DFT results

An Ag dopant on a W site in W2C (P-31m, trigonal) (element-rich limits at μ_i = μ_i(pure element) or where a vacancy formation energy reaches zero, other compounds neglected) was studied in PBEsol on r2SCAN geometries (remark: not checked against measurements), where its heat of solution of bulk silver at the W-rich limit equals 2.50 eV and its heat of solution of bulk silver at the C-rich limit equals 2.39 eV.
A W dopant on a Si site in CoSi2 (Fm-3m, cubic) was studied in optB86b-vdW on r2SCAN geometries (remark: not checked against measurements), where its dissolution energy of W with elemental bulk W and Si as reference states equals 0.93 eV.
One CO2 molecule in hydrogenated amorphous carbon (a-C:H) with 36% H (modelled as C96H54) (at one cell's lowest site, centred 2.44 Å from the nearest atom of the undisturbed glass, closest contact O to H 2.48 Å) was studied in r2SCAN+rVV10 (remark: not checked against measurements; the glass is a bond-switching model; for the intact gas, which may also react with the glass), where its solution energy (relative to the free gas, negative if bound) equals -0.45 eV and its E_sol(with ZPE) − E_sol(without ZPE) equals 0.02 eV.
Within PBEsol on rescaled r2SCAN geometries, the bound F–vacancy pair, with the vacancy on the Co site, in CoAl (Pm-3m, cubic) (F neighboring 1 Co and 4 Al, vacancy creation included, reference states: F2(g) for added F, elemental cobalt for removed Co) (remark: not checked against measurements; run without spin, though r2SCAN would give the crystal moments) is found to have a heat of solution without zero-point correction of -0.31 eV and a solution energy with zero-point vibrational energy (ZPVE) evaluated at the r2SCAN level of -0.30 eV.
The bound F–vacancy pair, with the vacancy on the Hf site, in HfN (Fm-3m, cubic) (vacancy creation plus F insertion beside 3 Hf and 4 N, HF dissociating to supply F and give off H2, removed Hf at the pure element's chemical potential) was studied in PBEsol on rescaled r2SCAN geometries (remark: not checked against measurements), where its heat of solution without zero-point correction equals 3.90 eV and its solution energy with zero-point vibrational energy (ZPVE) evaluated at the r2SCAN level equals 3.87 eV.
A Co dopant on a W site in WN (Pm-3m, cubic) was studied in PBEsol on r2SCAN geometries (remark: not checked against measurements), where its dissolution energy of Co with elemental bulk Co and W as reference states equals 2.23 eV.
A Cu dopant on a Si site in NiSi (Pnma, orthorhombic) (element-rich limits at μ_i = μ_i(pure element) or where a vacancy formation energy reaches zero, other compounds neglected) was studied in RPBE on r2SCAN geometries (remark: not checked against measurements), where its heat of solution of bulk copper at the Ni-rich limit equals 0.00 eV and its heat of solution of bulk copper at the Si-rich limit equals 0.92 eV.
Within HSE06 on r2SCAN geometries, copper interstitial in amorphous WO3 (charge state +2, E_F at midgap, averaged over the lowest-energy site of each cell) (remark: not checked against measurements; a learned potential made the glass; the glass settled further in some cells) is found to have a solution energy (atomic Cu reference) of -6.19 eV.